{"formula": "SiH₃SiH₂SiH₂ adsorbed on the Si-terminated TaSi₂(10-12) surface precovered with 11.8 Si atoms/nm²", "case": "1.53 nm² cell", "xc": "rev-vdW-DF2", "remark": "this method missed its lab check on clean surfaces; an adsorbed state may be short-lived", "E_ads − E_ads(clean surface), positive if weaker [eV]": 0.57}
{"formula": "Hf₂Si₂O₅N₂ in the amorphous state", "case": "reaction Si-O + NH3 → Si-NH2 + H-O of one molecule with one Si-O bond, at one 1.61 Å bond picked for a low transition state, with the attacked Si bonded to 3 O and 1 N, and the leaving O to 1 Si and 1 Hf at an angle of 166° to the bond", "xc": "rev-vdW-DF2 on r²SCAN+rVV10 geometries", "remark": "barely checked against measurements; a learned potential made the glass; other bonds change too; probably about 0.2 eV too low, to judge by coupled cluster on molecules; the search is unsure in glasses with a metal; the highest of 2 saddles; includes the molecule's move from another atom, where it may react more easily; the attacked bond doesn't fully break; a higher saddle may lie on the way", "barrier height from the molecule's lowest-energy configuration adjacent to the bond [eV]": 1.10}
{"formula": "magnesium-doped GaAlAs₂ (P-4m2) with [Mg_Ga] = 1.4×10²¹ cm⁻³ (12.5% of that sublattice)", "case": "ordered alloy, periodic array of neutral dopants, at the undoped r2SCAN lattice, no spin-orbit coupling", "xc": "LAK on r²SCAN geometries", "remark": "the same calculation in HSE06 missed its lab check", "rigid-band c-axis hole optical mass of the dopant-free host at the same carrier concentration [mₑ]": 0.527, "hole optical effective mass perpendicular to c from the rigid bands of the pristine host at equal carrier density [mₑ]": 0.525}
{"formula": "hydroxylated monoclinic HfO2(-111), with 2.3 terminal OH, 2.3 bridging OH and 2.3 H2O per nm²", "case": "one impact of a neutral 25 eV Ar atom, incident along the normal, on a line that passes 1.16 Å from H 0.2 Å above the top and 1.18 Å from O 0.3 Å below the top, slab at 0 K", "xc": "r²SCAN molecular dynamics", "remark": "not checked against measurements; one trajectory, not a mean", "polar emission angle of reflected argon, measured from the target normal [degrees]": 24, "total scattering angle of reflected Ar with respect to the incident beam direction [degrees]": 156}
{"formula": "α-Al₂O₃", "case": "complex formed by a germanium substitutional on aluminum and a germanium substitutional on aluminum, charge -1, spin 1/2, about C1 symmetry, nucleus: Ge with 6 O at 1.90 to 2.14 Å, part of the defect and with the most spin", "xc": "PBEsol on HSE06 geometries", "remark": "this charge is never the stable one", "germanium-73 quadrupole coupling constant (QCC) [MHz]": 31.1, "Voronoi spin population of the atom [electrons]": 0.372}
{"formula": "H loss from SiH₂I₂* to give SiHI₂* and H* on the Si-terminated (110) facet of Mo₃Si already carrying 7.4 Br adatoms per nm²", "case": "1.35 nm² cell", "xc": "rev-vdW-DF2", "remark": "this method missed its lab check on clean surfaces' barriers; the layer rearranges into a higher form than its reference, and a lower one may exist; only an estimate, as no saddle converged; it binds differently on the clean surface", "difference in gas-referenced transition-state energy between the covered and clean surfaces (covered − clean) [eV]": 2.23}
{"formula": "initially bare Pd(111), after adsorbing 22.9 F per nm²", "case": "reaction F(g) → F(surface), 0.79 nm² cell", "xc": "rev-vdW-DF2//r²SCAN+rVV10", "remark": "r2SCAN+rVV10 missed its lab check; a rebuilt layer, which a real surface needn't reach; r2SCAN+rVV10's magnetism here may be an artefact", "mean differential reaction energy over the range from zero to this coverage [eV]": -3.04}
{"formula": "wurtzite AlN", "case": "complex formed by an yttrium substitutional on aluminum and an yttrium substitutional on aluminum, charge -1, spin 1/2, about Cs symmetry, nucleus: Al with 4 N at 1.86 to 1.94 Å, 3.08 Å from the atom with the most spin", "xc": "r²SCAN on HSE06 geometries", "Voronoi spin population of the atom [electrons]": 0.140}
{"formula": "Li+Hf co-substituted AlN in the zinc blende structure (cation site fractions: Li 2.08%, Hf 4.17%)", "case": "stress-free, one quasi-random Al45Hf2LiN48 cell", "xc": "DFT (PBEsol)", "remark": "not checked against measurements", "energy relative to the wurtzite phase [meV per formula unit]": 57.6}
{"formula": "aqueous cleavage of the Si-C bond of Si(OH)2-CH2 in the ring Si(OH)2CH2(SiH2CH2) (a cluster model of SiC or SiCO) by water", "case": "3 further explicit waters, in pure water, direct path with no adduct", "xc": "DLPNO-CCSD(T)/CBS//B3LYP-D4 plus ωB97M-V/SMD solvation", "remark": "this method missed its lab check; the change with temperature is unreliable", "common logarithm of the transition-state theory (TST) rate per bond per second in pure water at 80 °C": -8.0, "common logarithm of the transition-state theory (TST) rate per bond per second in pure water at 160 °C": -5.9}
{"formula": "bare CoSi2(111), ending in a Si-Co-Si trilayer", "case": "Ga atom (in a molecule with no bond to the surface; bonded to 3 C) of intact adsorbed GaEt3, coverage 0.91 per nm²", "xc": "RPBE ΔSCF on r²SCAN+rVV10 geometries", "remark": "not checked against measurements; at best metastable, as a reacted form is lower; a charge-transfer final state, so the main line may lie higher", "ΔBE Ga 2p3/2 + φ (ref. Ga bonded to 3 C in gaseous GaEt3, φ of the adsorbate-free surface) [eV]": -2.45}
{"formula": "atomic Cl on Al-terminated Al₃Ta(110) with 8.6 Cl per nm² preadsorbed", "case": "1.4 nm² cell", "xc": "RPBE//rev-vdW-DF2", "remark": "the same calculation in rev-vdW-DF2 missed its lab check on clean surfaces; the surface itself rearranges; an adsorbed state may be short-lived; the layer has a lower arrangement that the search missed; may include a further rebuilding of the surface", "surface binding energy of the adsorbate, Eb (negative if bound) [eV]": -2.41}
{"formula": "Q³ α-cristobalite SiO₂(101) surface (4.9 SiOH nm⁻²)", "case": "loss peak (mostly the antisymmetric deformation of CH3 bonded to O) in the infrared difference spectrum (after less before, reacting groups only, field normal to the surface, 20 cm-1 line width) of the step O-Hf(OMe)3* + H2O → O-Hf(OH)(OMe)2* + MeOH (earlier: Hf(OMe)4 monomer binds at O-H and loses OMe as MeOH), 1.6 nm² cell", "xc": "r²SCAN+rVV10", "remark": "such values missed their lab check in r2SCAN+rVV10; the product may have lower forms", "harmonic frequency [cm⁻¹]": 1486}
{"formula": "NbC", "sg": "Fm-3m", "case": "vacancy-mediated gold diffusion, on C's site, paired with a vacancy of C", "xc": "optB86b-vdW on r²SCAN geometries", "remark": "not checked against measurements; activation energies built on it missed their lab check", "migration barrier in all three dimensions [eV]": 3.33, "peak energy of the highest impurity–vacancy exchange step, measured from the most strongly bound impurity–vacancy pair [eV]": 3.17}
{"formula": "breaking of the Zr-O bond by HF(aq) in zirconium silicate modeled as the cluster ZrF₃-OSi(OH)₃", "case": "3 further explicit waters, etchant at 1 mol/L, a path on which the metal first binds the new group", "xc": "PBE0-D3(BJ)/SMD//B3LYP-D4", "remark": "this method missed its lab check; includes the metal's uptake of water; the metal may hold too few waters; forms with a further bridge, which can be much lower, were left out", "ΔGPC relative to isolated reactants (T = 25 °C) [kJ/mol]": -73.6}
{"formula": "Si₀.₅Ge₀.₅(100) with Si–OH and Ge–H on every dimer, alternating sides along the dimer row", "case": "N atom (in C8H26N4Sn; bonded to H, 2 C and Sn; donating an H bond to O; N-C 1.46 Å, N-Sn 2.30 Å) of reacted Sn(NMe2)4 (turned into C8H26N4Sn (with H2 from the slab, on Ge)), coverage 0.82 per nm²", "xc": "HSE06 ΔSCF on r²SCAN+rVV10 geometries", "remark": "not checked against measurements; one random arrangement of the alloy; other products may be lower", "ΔEB(N 1s) vs. gas-phase Sn[N(CH3)2]4 (N bonded to 2 C and Sn) [eV]": 0.45}